{"compound": "(10-11)-oriented YGa3 surface", "space_group": "R-3m", "system": "slab thickness = 10.4 Å", "method": "PET-OMAD-S (machine-learned potential)", "surface energy [J/m^2]": 0.94}
{"compound": "(11-20)-oriented AgGaTe2 surface", "space_group": "R3m", "system": "slab thickness = 11.1 Å", "method": "r2SCAN meta-GGA", "surface energy [J/m^2]": 0.13}
{"compound": "(010)-oriented Sc2Zr2O7 surface", "space_group": "C2/m", "system": "slab thickness = 4.4 Å", "method": "DFT (PBEsol)", "surface energy [J/m^2]": 1.13}
{"compound": "(100)-oriented Hf2Ge surface", "space_group": "I4/mcm", "system": "slab thickness = 6.5 Å", "method": "SevenNet-l3i5 (machine-learned potential)", "surface energy [J/m^2]": 2.10}
{"compound": "(11-20)-oriented KNCO surface", "space_group": "R3m", "system": "slab thickness = 8.3 Å", "method": "r2SCAN+rVV10", "surface energy [J/m^2]": 0.24}
{"compound": "HfNbSn", "space_group": "I4/mmm", "system": "(001) surface, 15.2 Å film", "method": "DFT-LDA", "remark": "doubtful: it includes the strain energy of another functional's geometry", "surface energy [J/m^2]": 1.30}
{"compound": "Zr2Pt2AlBi", "space_group": "I-42d", "system": "(110) surface, 6.7 Å film", "method": "DFT (PBEsol)", "surface energy [J/m^2]": 1.76}
{"compound": "(11-20)-oriented CrMoCN surface", "space_group": "P3m1", "system": "slab thickness = 7.0 Å", "method": "r2SCAN meta-GGA", "surface energy [J/m^2]": 2.99}